DFT results

formula; space group; case; functional; remark; result; measured
ScNi; Pm-3m, #221; -; DFT-r2SCAN; -; "mass per unit volume 5.53 g/cm3; energy relative to competing phases -48 meV atom⁻¹; E_coh per atom 4.81 eV atom⁻¹; total DOS at the Fermi energy 0.65 per eV per atom"; -
SrMnAs2; Imm2; -; DFT-r2SCAN; -; formation enthalpy -0.94 eV atom⁻¹; -
Rb2CoSe2; Ibam; -; r²SCAN+rVV10; -; formation enthalpy -0.98 eV atom⁻¹; -
SrCaSeS; P4mm; -; PBEsol, harmonic; -; "softest optical mode frequency at q = 0 in GGA-PBEsol (negative if unstable) 55 cm^-1; PBEsol wavenumber of the highest mode at q = 0 with no LO-TO correction 272 cm^-1; lowest cell-doubling zone-boundary phonon frequency from PBEsol (imaginary frequencies given as negative) 33 cm^-1; largest imaginary phonon frequency from PBEsol (shown as negative, 0 if none) 0 cm^-1; maximum phonon frequency (PBEsol) 305 cm^-1; average phonon frequency (PBEsol) 150 cm^-1"; -
Na3Ni3SnO8; C2/m, #12; -; r²SCAN+U; -; formation enthalpy -1.43 eV atom⁻¹; -
Na2CuFe3O8; P2, #3; -; DFT-r2SCAN; -; "mass per unit volume 4.08 g/cm3; energy relative to competing phases 29 meV atom⁻¹; E_coh per atom 4.50 eV atom⁻¹"; -
CsRbCl; P4/nmm, #129; -; r²SCAN+rVV10; -; "monolayer ionization potential 2.36 eV; vacuum level difference across the freestanding monolayer 0.00 eV; calculated band gap increase from bulk to freestanding monolayer 0.00 eV; total magnetic moment per area of an isolated single layer 0 μB per nm²; E_exf per unit area 14.6 meV/Å²"; -
FeV2O6; P42/mnm; -; DFT-r2SCAN; the magnetic order is undecided; "maximum local moment m_max 3.71 μB; μ_0M 0.00 T; energy by which FM order is favored over the best competing order -26 meV per magnetic atom"; -
Y3Ni2CuGa3; P-62m, #189; -; DFT-r2SCAN; -; calculated band-gap energy 0.00 eV; -
NaTlTeSe2; Cmc21, #36; -; r²SCAN+rVV10; -; formation enthalpy -0.54 eV atom⁻¹; -
Ca2PbCl6; P-6; -; DFT-r2SCAN; -; calculated band-gap energy 4.19 eV; -
BiCd2I7; R-3, #148; -; DFT-HSE06; -; calculated band-gap energy 3.04 eV; -
sodium indate (NaInO2); R-3m, #166; -; DFT-PBE; -; magnetization M 0.00 μB per atom; -
Mn7SiO16; P2/c, #13; -; r²SCAN+U; -; calculated band-gap energy 1.34 eV; -
Sc2MnCo4Al; P4/mmm, #123; -; DFT-r2SCAN; -; magnetization M 0.00 μB per atom; -
NaFeO2; P41212; -; PBE+U; -; formation enthalpy -1.79 eV atom⁻¹; Na2Fe2O4 (phase not stated): formation enthalpy = -1330.5 kJ/mol (298 K)
iron(IV) fluoride (FeF4); P-1, #2; -; DFT-PBE; -; "maximum local moment m_max 3.76 μB; μ_0M 0.22 T; energy by which FM order is favored over the best competing order -77 meV per magnetic atom"; -
Sr2Cr3As2O2; I4/mmm, #139; -; r²SCAN+rVV10; -; "mass per unit volume 5.67 g/cm3; E_coh per atom 4.58 eV atom⁻¹; total DOS at the Fermi energy 0.36 per eV per atom"; -
RbAlGe2O6; Cmcm, #63; -; r²SCAN+rVV10; -; bulk modulus 79 GPa; -
Tm3Mg5Ir8; Pm-3m, #221; -; DFT-r2SCAN; -; "mass per unit volume 13.76 g/cm3; energy relative to competing phases 78 meV atom⁻¹; total DOS at the Fermi energy 0.43 per eV per atom"; -
calcium silicofluoride (CaSiF6); Cmc21, #36; -; DFT-r2SCAN; -; magnetization M 0.00 μB per atom; -
Ca2GeSiN4; I-4, #82; gap: G0W0, wavelength: 589, thickness: 500; r²SCAN with independent particles and G0W0's gap, at 589 nm; -; "refractive index n at 589 nm (below the direct band gap) 2.17; birefringence at 589 nm (if below the direct band gap) 0.052"; -
Hf3TeSe5; Cm, #8; -; r²SCAN+rVV10; -; formation enthalpy -1.44 eV atom⁻¹; -
LaAlSi; I41md, #109; -; DFT-PBE; -; magnetization M 0.00 μB per atom; -